DFT results

When free carriers (electrons) in Y3ScS6 (yttrium scandium sulfide) (space group P2_1/m, no. 11) is calculated with HSE06+SOC, the thermoelectric power (TEP) at 600 K with doping of 1e+18 per cubic centimetre is -562 uV/K, the thermoelectric power (TEP) at 600 K with doping of 1e+19 per cubic centimetre is -364 uV/K, the thermoelectric power (TEP) at 600 K with doping of 1e+20 per cubic centimetre is -174 uV/K and the thermoelectric power (TEP) at 600 K with doping of 1e+21 per cubic centimetre is -36 uV/K.
We ran r2SCAN+SOC on free carriers (electrons) in BaAsF (space group Cmcm, no. 63) (remark: The undoped crystal's own electrons and holes change the coefficient by 10 μV/K or more up to 10²¹ per cm³ at 300 K, up to 10²¹ at 600 K and up to 10²¹ at 900 K, and the second set's often at heavier doping and lower temperature too. Those values, of which some even have their sign reversed, hang on the overlap, and on giving electrons and holes the same relaxation time. r2SCAN can close a real gap. HSE06 gives these bands no gap) and found that its thermoelectric power (TEP) at 600 K with doping of 1e+18 per cubic centimetre is 0 uV/K, its thermoelectric power (TEP) at 600 K with doping of 1e+19 per cubic centimetre is 0 uV/K, its thermoelectric power (TEP) at 600 K with doping of 1e+20 per cubic centimetre is 0 uV/K and its thermoelectric power (TEP) at 600 K with doping of 1e+21 per cubic centimetre is 1 uV/K.
We ran HSE06+SOC on free carriers (electrons) in AuInS2 (gold indium sulfide) (space group P6_3/mmc, no. 194) and found that its thermoelectric power (TEP) at 600 K with doping of 1e+18 per cubic centimetre is -433 uV/K, its thermoelectric power (TEP) at 600 K with doping of 1e+19 per cubic centimetre is -251 uV/K and its thermoelectric power (TEP) at 600 K with doping of 1e+20 per cubic centimetre is -135 uV/K.
We ran hybrid DFT (HSE06) on holes in rock-salt dysprosium phosphide and found that its thermoelectric power (TEP) at 600 K with doping of 1e+18 per cubic centimetre is -10 uV/K, its thermoelectric power (TEP) at 600 K with doping of 1e+19 per cubic centimetre is -10 uV/K, its thermoelectric power (TEP) at 600 K with doping of 1e+20 per cubic centimetre is -6 uV/K and its thermoelectric power (TEP) at 600 K with doping of 1e+21 per cubic centimetre is 29 uV/K.
We ran r2SCAN+SOC on electrons in Na2CuAs (space group Cmcm) (remark: The undoped crystal's own electrons and holes change the coefficient by 10 μV/K or more up to 10¹⁸ per cm³ at 900 K, and the second set's often at heavier doping and lower temperature too. Those values hang on the gap, and on giving electrons and holes the same relaxation time. r2SCAN usually makes a gap too narrow. HSE06 gives these bands a gap of 1.27 eV) and found that its thermoelectric power (TEP) at 600 K with doping of 1e+18 per cubic centimetre is -542 uV/K, its thermoelectric power (TEP) at 600 K with doping of 1e+19 per cubic centimetre is -349 uV/K, its thermoelectric power (TEP) at 600 K with doping of 1e+20 per cubic centimetre is -180 uV/K and its thermoelectric power (TEP) at 600 K with doping of 1e+21 per cubic centimetre is -66 uV/K.
When electrons in La2Zr2O7 (space group Cmc21) is calculated with HSE06+SOC, the thermoelectric power (TEP) at 600 K with doping of 1e+18 per cubic centimetre is -625 uV/K, the thermoelectric power (TEP) at 600 K with doping of 1e+19 per cubic centimetre is -426 uV/K, the thermoelectric power (TEP) at 600 K with doping of 1e+20 per cubic centimetre is -231 uV/K and the thermoelectric power (TEP) at 600 K with doping of 1e+21 per cubic centimetre is -52 uV/K.
We ran r2SCAN+SOC on electrons in BaYAgSe3 (space group Cmcm) and found that its thermoelectric power (TEP) at 600 K with doping of 1e+18 per cubic centimetre is -550 uV/K, its thermoelectric power (TEP) at 600 K with doping of 1e+19 per cubic centimetre is -354 uV/K, its thermoelectric power (TEP) at 600 K with doping of 1e+20 per cubic centimetre is -170 uV/K and its thermoelectric power (TEP) at 600 K with doping of 1e+21 per cubic centimetre is -51 uV/K.
We ran r2SCAN+SOC on holes in SrZnOTe (space group P63mc) and found that its thermoelectric power (TEP) at 600 K with doping of 1e+18 per cubic centimetre is 524 uV/K, its thermoelectric power (TEP) at 600 K with doping of 1e+19 per cubic centimetre is 328 uV/K, its thermoelectric power (TEP) at 600 K with doping of 1e+20 per cubic centimetre is 147 uV/K and its thermoelectric power (TEP) at 600 K with doping of 1e+21 per cubic centimetre is 44 uV/K.
We ran r2SCAN+SOC on free carriers (electrons) in H6O2ZrF6 (space group C2/c, no. 15) (remark: The electrons are so heavy that they may hop rather than move in bands, which the calculation assumes) and found that its thermoelectric power (TEP) at 600 K with doping of 1e+18 per cubic centimetre is -849 uV/K, its thermoelectric power (TEP) at 600 K with doping of 1e+19 per cubic centimetre is -651 uV/K, its thermoelectric power (TEP) at 600 K with doping of 1e+20 per cubic centimetre is -452 uV/K and its thermoelectric power (TEP) at 600 K with doping of 1e+21 per cubic centimetre is -250 uV/K.
When electrons in L12 LuAl3 (space group Pm-3m) is calculated with r2SCAN+SOC (remark: The undoped crystal's own electrons and holes change the coefficient by 10 μV/K or more up to 10²¹ per cm³ at 300 K, up to 10²¹ at 600 K and up to 10²¹ at 900 K, and the second set's often at heavier doping and lower temperature too. Those values, of which some even have their sign reversed, hang on the overlap, and on giving electrons and holes the same relaxation time. r2SCAN can close a real gap. HSE06 gives these bands no gap), the thermoelectric power (TEP) at 600 K with doping of 1e+18 per cubic centimetre is 0 uV/K, the thermoelectric power (TEP) at 600 K with doping of 1e+19 per cubic centimetre is 0 uV/K, the thermoelectric power (TEP) at 600 K with doping of 1e+20 per cubic centimetre is 0 uV/K and the thermoelectric power (TEP) at 600 K with doping of 1e+21 per cubic centimetre is 1 uV/K.
When holes in Pt(SO4)2 (space group C2/m) is calculated with HSE06+SOC (remark: The holes are so heavy that they may hop rather than move in bands, which the calculation assumes), the thermoelectric power (TEP) at 600 K with doping of 1e+18 per cubic centimetre is 810 uV/K, the thermoelectric power (TEP) at 600 K with doping of 1e+19 per cubic centimetre is 612 uV/K, the thermoelectric power (TEP) at 600 K with doping of 1e+20 per cubic centimetre is 413 uV/K and the thermoelectric power (TEP) at 600 K with doping of 1e+21 per cubic centimetre is 208 uV/K.
When holes in LaCaON (space group P4/mmm, no. 123) is calculated with r2SCAN+SOC (remark: The undoped crystal's own electrons and holes change the coefficient by 10 μV/K or more up to 10¹⁹ per cm³ at 600 K and up to 10²⁰ at 900 K, and the second set's often at heavier doping and lower temperature too. Those values, of which some even have their sign reversed, hang on the gap, and on giving electrons and holes the same relaxation time. r2SCAN usually makes a gap too narrow. HSE06 gives these bands a gap of 0.90 eV), the thermoelectric power (TEP) at 600 K with doping of 1e+18 per cubic centimetre is -8 uV/K, the thermoelectric power (TEP) at 600 K with doping of 1e+19 per cubic centimetre is 310 uV/K, the thermoelectric power (TEP) at 600 K with doping of 1e+20 per cubic centimetre is 209 uV/K and the thermoelectric power (TEP) at 600 K with doping of 1e+21 per cubic centimetre is 93 uV/K.